First-principles data

Cd₄MgS₂Te₃ in No. 160 by DSH → computed VBM–CBM gap 1.32 eV
ordered V₂Te₀.₇₅Se₀.₂₅ in No. 107 by HSEsol → electronic DOS in a window of about ±0.4 eV centered on the Fermi energy 0.568 states/eV per atom
GaIn₂N₃ in No. 156 by PBEsol → atomic volume 14.1 Å3/atom
BGa₃N₂P₂ in No. 6 by r2SCAN → cell length a 5.542 angstrom, lattice constant b 3.329 angstrom, lattice parameter c 5.896 angstrom, density 4.732 g/cm^3, ⟨dNN⟩ 1.886 angstrom, cell angle beta (conventional cell) 90.09 deg
AlGaLa₂O₆ in No. 148 by r2SCAN → average electron effective mass 1.20 m0
BaMgO₂ in No. 51 by r2SCAN (remark: doubtful: two programs disagree under PBEsol) → atomic volume 18.7 Å3/atom
NiSiO₃ (nickel metasilicate) in No. 148 by r2SCAN+rVV10 → net spin moment 0.40 Bohr magnetons per atom
ordered Ga₀.₅Al₀.₅N in No. 160 by PBEsol → cell length a 3.138 angstrom, lattice parameter c 30.74 angstrom, density 4.740 g/cm^3, ⟨dNN⟩ 1.910 angstrom